## AlZn2SrSi (space group Imm2), cell parameters taken from CaZn2AlSi
r2SCAN results
DOS within ~0.2 eV of E_F: 0.196 states/eV per atom
Drude ħω_p (rms average over x, y and z): 4.586 eV
directionally averaged resistivity–mean free path product: 20.95 10⁻¹⁶ Ω m²

## SeAs2O6F2 (space group P-3)
LDA results
volume: 13.4 Å3/atom

## SnTiCa2O6 (space group Fm-3m)
rigid-ion Morse (force field) results
incompressibility: 168 GPa

## TiLi2K2Se4 (space group C222)
SevenNet-0 (machine-learned potential) results
volume: 28.1 Å3/atom

## AlScBa2O5 (space group Imma)
PBEsol results
elastic Debye temperature θ_D: 478.7 K

## ordered Mg0.5Hg0.5SnS2 (space group P2/m), cell parameters taken from MgSn2HgSe4
HSE06 results
theoretical E_gap: 0.00 eV

## TaGaBa2O6 (space group Fm-3m)
RPA@r²SCAN results
formation energy: -3.04 eV/atom

## NiPtIr2 (space group Pmmm)
SG4 results
incompressibility: 327 GPa

## SnPt2Ba2SbGe4 (space group Amm2)
r2SCAN results
remark: without LO-TO splitting
highest Γ-point phonon frequency: 212 1/cm

## Ga2Ca2Se5 (space group P-3m1)
PET-MAD-S 1.6+D3(BJ) (machine-learned potential) results
volume: 25.8 Å3/atom

## CoDySi (space group P4/nmm)
PBEsol results
density: 8.291 g/cm³
⟨d_NN⟩: 2.498 Å
lattice parameter a: 3.877 Å
c-axis lattice parameter: 6.651 Å
mean bond length between the Dy site and its 9 nearest neighbours: 2.938 Å

## Hg3SSe2 (space group I-4m2)
Stillinger-Weber (force field) results
lowest optical phonon frequency at Γ (imaginary shown as negative): 54.65 1/cm